## As2 Au2 La1 (I4/mmm)
r2SCAN results
electrons per atom (filled shells, La 5d): 2.1
band centre from the Fermi level (filled shells, La 5d): -2.98 eV
electrons per atom (filled shells, La 4f): 0.2
band centre from the Fermi level (filled shells, La 4f): -1.63 eV
electrons per atom (filled shells, Au 5d): 9.6
band centre from the Fermi level (filled shells, Au 5d): -4.74 eV